First-principles data

- single adatom of Mo on W(110) with one quarter of its top-layer sites taken by Cu: r2SCAN+rVV10 (remark: the added element's arrangement is assumed) distance to the nearest W atom (at its lowest site) 2.40 Å, height above the clean surface's outermost atom (at its lowest site) 1.82 Å, Bader charge (at its lowest site) -0.06 e, magnitude of its Hirshfeld spin moment (at its lowest site) 0.00 μB